Calculated properties

According to r2SCAN, ScPtSn [Pnma] has an E_form of -1.03 eV per atom.
According to HSE06, Cu3Rb3Sb2 [R-3m] has a net magnetization of 0.00 Bohr magnetons per atom.
At the r2SCAN level, ZnPb2TeO6 [Fm-3m] shows an electronic dielectric constant of 5.50, a lowest Γ-point optical vibrational wavenumber of -128 cm-1 and a frequency of the highest optical mode at the Γ point (LO–TO splitting included) of 743 cm-1.
According to r2SCAN, Sc3SiS2 [Immm] has a V/N of 18.7 Å³/atom.